First-principles data

## amorphous SiO2 surface with a coverage of 4.1 OH/nm², etch step (*O)2Si(OH)2 + H2O(g) → (*O)Si(OH)3 + *OH (H2O breaking the Si-O back bond; once the site has reacted with 1 H2O), initial d(Si-O) = 1.62, 1.63, 1.63, 1.64 Å at the reacting Si, 1.63 Å bond broken, cell area 1.45 nm²
r²SCAN+rVV10 results
remark: one patch of a glass that a learned potential made; one site of one small amorphous model; the surface is metastable, as it has a lower form
energy of the highest occupied state of the initial slab, referenced to vacuum: -7.89 eV
pre-reaction lowest unoccupied energy level of the slab with respect to vacuum: -1.90 eV
μ⊥(TS) − μ⊥(initial surface) per cell, positive toward the vacuum: 0.52 e Å

## β-Si3N4(0001) (clean surface), etch step SOCl2(g) → Cl (on 1 Si) + SOCl (on 1 N and 1 Si) (SOCl2 breaking its S-Cl bond), 1.50 nm² supercell
r²SCAN+rVV10 results
remark: the surface is metastable, as it has a lower form
energy of the highest occupied state of the initial slab, referenced to vacuum: -6.21 eV
pre-reaction lowest unoccupied energy level of the slab with respect to vacuum: -3.34 eV
change Δp in the outward component of the cell's electric dipole moment from the starting surface to the final state with products adsorbed: 0.18 e Å

## initially bare Si(100), with buckled dimers (p(2×2)), after adsorbing 3.4 Cl per nm², 1.18 nm² cell
r²SCAN+rVV10 results
remark: this method missed its lab check on level shifts
Ev of the slab relative to E_vac: -5.88 eV
LUMO level of the slab relative to vacuum: -5.07 eV

## Cl-substituted anatase TiO2(101), with 2.6 O/nm² of the initially bare surface replaced by 2 Cl per O, surface unit cell of 1.16 nm²
r²SCAN+rVV10 results
Ev of the slab relative to E_vac: -8.33 eV
LUMO level of the slab relative to vacuum: -5.92 eV

## hydroxylated α-Al2O3(0001), with 15.3 bridging OH per nm², after adsorbing 0.7 HF per nm², 1.37 nm² cell
r²SCAN+rVV10 results
remark: a rebuilt layer, which a real surface needn't reach
Ev of the slab relative to E_vac: -5.65 eV
LUMO level of the slab relative to vacuum: -0.60 eV

## H-terminated Ge(100)-(2×1) (one H per dimer atom), etch step (*Ge)2(*GeH)GeH + HCl(g) → (*Ge)(*GeH)GeHCl + *GeH (HCl breaking the Ge-Ge back bond), 1.28 nm² supercell
r²SCAN+rVV10 results
remark: its k-points omit Γ, so the gap may be too wide
energy of the highest occupied state of the initial slab, referenced to vacuum: -4.93 eV
pre-reaction lowest unoccupied energy level of the slab with respect to vacuum: -3.54 eV

## OH-terminated amorphous HfO2 (6.7 OH nm⁻²), full inhibitor layer of HCOOH (bound by HCOOH + OH* → CHO2* + H2O), in-plane cell area 1.19 nm², areal density of 6.7 molecules/nm²
r²SCAN+rVV10 results
remark: one patch of a glass that a learned potential made
slab highest occupied molecular orbital (HOMO) energy, E − E_vac: -5.99 eV
slab CBM vs. vacuum: -2.49 eV

## Si0.5Ge0.5(100)-(2×1) with one H per dimer atom, after taking up 3.3 HCl per nm², surface unit cell of 1.23 nm²
r²SCAN+rVV10 results
remark: a rebuilt layer, which a real surface needn't reach; one random arrangement of the alloy; this method missed its lab check on level shifts
Ev of the slab relative to E_vac: -5.51 eV
LUMO level of the slab relative to vacuum: -3.91 eV

## initially bare wurtzite ZnO(10-10), after replacing 4.5 O per nm² by S, 1.34 nm² cell
HSE06//r²SCAN+rVV10 results
Ev of the slab relative to E_vac: -6.19 eV
LUMO level of the slab relative to vacuum: -4.82 eV

## Si2N2O (amorphous, surface groups per nm²: 1.7 NH2, 3.4 OH, 3.4 NH), etch step (*N)(*O)2Si(NH2) + HF(g) + H2O(g) → (*N)(*O)2SiF + H2O(g) + NH3(g) (HF replacing NH2, with H2O as the proton's relay), 1.18 nm² slab cell, reaction at the Si with starting bonds of 1.63 and 1.64 Å to O and 1.71 and 1.72 Å to N, of which the 1.71 Å one is cleaved
r²SCAN+rVV10 results
remark: its edge-sharing tetrahedra may be unusually reactive; one patch of a glass that a learned potential made; one site of one small amorphous model; the surface is metastable, as it has a lower form
vacuum-referenced energy of the slab's highest occupied state after reaction and desorption of any volatile product: -6.01 eV
E_LUMO of the reacted slab (E_vac = 0, any gas product removed): -1.53 eV
Δμ⊥ per cell (outward positive, post-step minus pre-step surface, any gas product gone): -0.28 e Å

## bare amorphous InGaZnO4, reaction NH3 → NH2* + H* (dissociative adsorption), 1.16 nm² cell
r²SCAN+rVV10 results
remark: one patch of a glass that a learned potential made
energy of the slab's highest occupied state with respect to vacuum prior to reaction: -7.25 eV
lowest unoccupied energy level of the starting slab with respect to vacuum: -5.33 eV
change in the slab's outward dipole per supercell on going from the initial surface to the saddle point: 0.47 e Å

## fluorinated β-Ga2O3(010), with 2.9 terminal F and 8.7 bridging F per nm², etch step *GaF3 + HCl(g) → *GaF3-Cl + H (on 1 O) (HCl splitting its H-Cl bond), 1.37 nm² cell
r²SCAN+rVV10 results
remark: the surface is metastable, as it has a lower form
energy of the highest occupied state of the initial slab, referenced to vacuum: -8.95 eV
pre-reaction lowest unoccupied energy level of the slab with respect to vacuum: -5.68 eV
μ⊥(TS) − μ⊥(initial surface) per cell, positive toward the vacuum: -0.28 e Å